Calculated properties

formula & space group & case & functional & remark & result \\
\hline
AuIn$_2$Sn$_2$ & Aea2 & +1.5% biaxial strain in the (001) plane & DFT (PBEsol) & doubtful & density of states within about 0.2 eV of the Fermi level 0.453 states/eV per atom; energy relative to the unstrained cell 1.757 meV/atom \\
ZrIr$_6$Ge$_3$Si$_3$ & P-6m2 & - & PET-OMat-S (machine-learned potential) & - & volume 15.7 Å³/atom \\